{"formula": "one F atom replacing one O atom in amorphous In-Zn oxide (In:Zn atomic ratio 1:5)", "case": "O site with d(O–Zn) = 1.94 Å and d(O–In) = 2.09, 2.25 Å in the defect-free cell, ε_F at CBM, μ = ½E(F2) and ½E(O2)", "xc": "DD-PBE0", "remark": "a learned potential made the glass; not checked against measurements; one site in one model; may include the glass's own relaxation", "defect formation energy, q = +1 [eV]": -1.17}
{"formula": "AlMe2Cl adsorbed on α-cristobalite SiO2(101) with 4.9 Si-H per nm²", "case": "not dissociated, surface concentration 0.61E14 cm-2", "xc": "HSE06-D3//r²SCAN+rVV10", "remark": "not checked against measurements; counts from the monomer, though the vapour can be largely dimers", "E_slab+ads − E_slab − E_ads,free [eV]": -0.77}
{"formula": "peracetic acid (PAA) oxidation of the Si–Si bond of the Si model cluster SiH2(OH)–SiH3 in aqueous solution", "case": "3 more waters included explicitly, 1 mol dm⁻³ etchant, oxidation proceeds stepwise", "xc": "LC-ωPBE-D3(BJ)/SMD//B3LYP-D4", "remark": "this method missed its lab check; in ωB97M-V/SMD it lies below a neighboring minimum, so is no barrier from that side", "Gibbs free energy of the first transition state (Si-O bond formation and 2 H transfers) relative to the separated reactants at 25 °C [kJ/mol]": 64.6}
{"formula": "hydroxylated rutile SnO2(110), with 4.7 terminal OH and 4.7 bridging OH per nm²", "xc": "HSE06 ΔSCF on r²SCAN+rVV10 geometries", "remark": "its lab check passed, but had no case like this", "O 1s core-level binding energy of an interior atom about 7 Å below the surface (relative to vacuum, calibrated against one experimental peak) [eV]": 536.03}
{"formula": "AlOs", "sg": "Pm-3m, no. 221", "case": "B(i) center, lowest-energy site, B coordinated by 2 Al and 4 Os, B from B2H6 with H2 as by-product", "xc": "RPBE on rescaled r²SCAN geometries", "remark": "not checked against measurements", "E_sol (no ZPE) [eV]": 1.10, "solution energy with zero-point vibrational energy (ZPVE) evaluated at the r2SCAN level [eV]": 0.81}
{"formula": "reaction GaO⁻(g) → Ga(g) + O⁻(g)", "xc": "ωB97M-V//ωB97X-D3(BJ)", "remark": "not checked against measurements", "ΔE of dissociation at 0 K [eV]": 5.07}
{"formula": "the aqueous cleavage of the Al-O bond of AlF2(H2O)-OAl(OH)2(H2O) (a cluster model of Al2O3) by HCl", "case": "3 further explicit waters, etchant at 1 mol/L, its parts already together, a path on which the metal first binds the new group", "xc": "PBE0-D3(BJ)/SMD//B3LYP-D4", "remark": "this method missed its lab check; includes the metal's uptake of water; the metal may hold too few waters; forms with a further bridge, which can be much lower, were left out", "G(reactant complex) − G(separated reactants) at 25 °C [kJ/mol]": -38.5, "ΔG of TS1 for Al-Cl bond formation at 25 °C with respect to the separate reactants [kJ/mol]": -2.6, "Gibbs free energy of the intermediate (bond intact, new non-water ligand on the metal) relative to the separated reactants at 25 °C [kJ/mol]": -21.7, "relative free energy of TS2 at 25 °C (Al-O cleavage, separated reactants taken as zero) [kJ/mol]": 11.6, "ΔG(separated reactants → product complex) at 25 °C [kJ/mol]": 1.7}
{"formula": "gaseous Pt(CO)2(OH2)⁻", "case": "doublet, in loosely held pieces, anion of: aquadicarbonylplatinum", "xc": "ωB97X-D3(BJ)", "minimum Pt-C distance [Å]": 1.888}
{"formula": "the gas-phase dissociative ionization e⁻ + Si(OH)(OtBu)3 → Si(OtBu)3⁺ + OH + 2 e⁻", "xc": "B2GP-PLYP-D3(BJ)//ωB97X-D3(BJ)", "remark": "not checked against measurements", "reaction threshold energy from thermochemistry at 0 K [eV]": 11.10}
{"formula": "Si(001)-2x1:H", "case": "reaction BCl3(g) + H* → BCl2* + HCl(g) (exchange with a surface group; the two bonds swap partners) at a surface Ge atom next to Ge, surface supercell of 2.36 nm²", "xc": "transition-state theory on r²SCAN+rVV10", "remark": "not checked against measurements", "log10 of the rate in s⁻¹ per unoccupied site for gas-phase reactant at 1 Torr crossing the barrier at 400 °C": -6.3, "log10 of the rate in s⁻¹ per unoccupied site for gas-phase reactant at 1 Torr crossing the barrier at 600 °C": -4.3, "log10 of the rate in s⁻¹ per unoccupied site for gas-phase reactant at 1 Torr crossing the barrier at 800 °C": -2.9, "log10 of the rate in s⁻¹ per unoccupied site for gas-phase reactant at 1 Torr crossing the barrier at 1000 °C": -2.0, "log10 of the rate constant in s⁻¹ from the adsorbed state at 400 °C": 2.5, "log10 of the rate constant in s⁻¹ from the adsorbed state at 600 °C": 4.8}
{"formula": "a-In–Ga–Zn–O with cation ratio In:Ga:Zn = 3:1:1", "case": "42 In atoms, sample 4, generated by quenching, no defect introduced", "xc": "DFT (r2SCAN)", "remark": "not checked against measurements; a learned potential made the glass", "In 1s XPS binding energy shift from the all-In average (initial-state approximation, mean of the 20 sites coordinated to 5 O) [eV]": 0.10, "In 1s XPS binding energy shift from the all-In average (initial-state approximation, mean of the 22 sites coordinated to 6 O) [eV]": -0.09}
{"formula": "hydrolytic Si–Si scission of SiH2(OH)-Si(SiH3)(GeH3)2, a cluster model for SiGe, in water", "case": "direct mechanism in pure water, no adduct, 3 extra explicit H2O", "xc": "PBE0-D3(BJ)/SMD//B3LYP-D4", "remark": "this method missed its lab check", "G(reactant complex) − G(separated reactants) at 25 °C [kJ/mol]": 10.4, "Gibbs energy of the first transition state relative to the separated reactants (Si-O forms, Si-Si breaks and 2 H transfers, 25 °C) [kJ/mol]": 76.6, "Gibbs free energy change from the separated reactants to the bond-cleaved intermediate bearing a new group on the central atom at 25 °C [kJ/mol]": 52.8, "ΔG of TS2 vs. separated reactants (H transfer, 25 °C) [kJ/mol]": 51.3, "ΔG(separated reactants → product complex) at 25 °C [kJ/mol]": -54.3}